formula & system & method & remark & highest stable charge state [e] \\
\hline
zircon-type HfSiO4 & point defect Ga_{Si} & r2SCAN with HSE06 band edges & a further charge may be stable; this method missed its lab check & 0.00 \\